Calculated properties

compound, symmetry, case, theory, remark, result
CCHCHCC* on Al/Ni-terminated NiAl(110) precovered with 8.5 O*/nm², -, 0.94 nm² cell, r2SCAN+rVV10//rev-vdW-DF2, "the same calculation in rev-vdW-DF2 missed its lab check on clean surfaces; the layer rearranges into a higher form than its reference, and a lower one may exist", "E_f (vs. CH4(g), H2(g)) 8.82 eV; ΔE_ads relative to the clean surface (positive = weaker adsorption) 0.76 eV"
amorphous Al2O3 with 7.2 OH per nm², -, "reaction O-H* + Si(nPr)Cl3 → O-Si(nPr)Cl2* + HCl (Si(nPr)Cl3 = trichloro(propyl)silane), 1.11 nm² cell, gas at 10 Pa", transition-state theory on optB88-vdW//r2SCAN+rVV10, not checked against measurements; one patch of a glass that a learned potential made; other bonds change too; the slab has a lower form, "Arrhenius-form activation energy for release of the gaseous product from the surface at 250 °C 0.42 eV; lg(k_des/s⁻¹) for gaseous product desorption, T = 250 °C 11.1"
"hydroxylated monoclinic HfO2(-111), with 2.3 terminal OH, 2.3 bridging OH and 2.3 H2O per nm²", -, "C atom (in C2H3O2; bonded to 2 O and C) of reacted acetic acid (split into C2H3O2 (on Hf) and H (on O)), coverage 0.76 per nm²", HSE06 ΔSCF on r2SCAN+rVV10 geometries, "not checked against measurements; other products may be lower; less sure, as electrons probably drifted into a level that the hole pulls down", ΔEB(C 1s) relative to C coordinated by 2 O and one C in AcOH gas -1.67 eV
an interstitial N2 molecule in amorphous In-Ga-Zn oxide (In:Ga:Zn = 2:3:1), -, "mean over sites beside voids, Fermi level at the conduction band minimum, against N2 gas", DD-PBE0, a learned potential made the glass; not checked against measurements; without dispersion, formation energy at charge 0 1.28 eV
low-density amorphous InGaZnO4 (5.53 g/cm³), -, "O atom (bonded to 3 In; 3.50 Å from the defect) at interstitial H (charge -1; as a hydroxyl; nearest metals Zn at 2.4 Å, Ga at 2.5 Å, In at 2.5 Å, In at 2.8 Å and Ga at 3.2 Å)", HSE06 on r2SCAN geometries, "such values missed their lab check; a learned potential made the glass; metals trap two of the electrons, and in HSE06 such forms are almost never as stable as charge +1; includes a lasting rearrangement of the glass", C_Q(¹⁷O) 5.36 MHz
"Si–Cs pair (neutral atoms, isolated)", -, "lowest electronic state found, relative to the separate atoms", scalar-relativistic Hartree-Fock, not checked against measurements, interatomic potential at 0.6 Å 854.5 eV; interatomic potential at 0.7 Å 523.1 eV; interatomic potential at 0.8 Å 331.1 eV; interatomic potential at 0.9 Å 221.1 eV; interatomic potential at 1 Å 154.4 eV; interatomic potential at 1.1 Å 110.6 eV
Br2-mediated oxidation of the silicon model compound SiH(SiH3)2–H at the Si–H bond in aqueous solution, -, "3 further explicit waters, etchant at 1 mol/L, one-step oxidation", LC-ωPBE-D3(BJ)/SMD//B3LYP-D4, "this method missed its lab check; no saddle was found, so a constrained structure stands in for it", "Gibbs energy of the transition state relative to the separated reactants (Si-O forms, H-Br forms, Si-H breaks, Br-Br breaks and H transfer, 25 °C) 40.8 kJ/mol"
rutile (TiO2), -, "Hf(Ti) center, charge 0, atom: O with 2 Ti at 1.94 to 1.95 Å and 1 Hf at 2.05 Å, 2.1 Å from the defect", r²SCAN, -, O Bader charge q (ground state) -1.21 e; Δq_Bader(O) relative to the pristine bulk -0.04 e
AlH3(N(CH3)3) adsorbed on Al-terminated θ-CuAl2(001) precovered with 8.2 Cl per nm², -, 1.46 nm² cell, rev-vdW-DF2, this method missed its lab check on clean surfaces; the surface itself rearranges; it binds differently on the clean surface, ΔE_ads relative to the clean surface (positive = weaker adsorption) -0.36 eV
Aurivillius-phase SrBi2Ta2O9, Cmc21, Ga on Bi's site, DD-RSH-CAM, -, "shortest Ga–O bond length, q = 0 1.84 Å; off-centre displacement of the Ga atom at charge 0 1.65 Å; shortest Ga–O bond length, q = -2 2.21 Å; off-centre displacement of the Ga atom at charge -2 0.14 Å"
PH3 on β-Si3N4(0001) with surface coverages of 6.0 NH2/nm² and 6.0 NH/nm², -, "coverage 0.67 per nm², intact", r2SCAN+rVV10, -, "min. nonbonded d(P···N), P in adsorbate, N in surface 3.27 Å; largest change in P–H bond distance upon adsorption 0.005 Å"
electron-impact polar dissociation of Au(CO) gas to Au⁻ + CO⁺, -, -, r2SCAN-D4//ωB97X-D3(BJ), not checked against measurements, thermodynamic threshold energy at 0 K 12.66 eV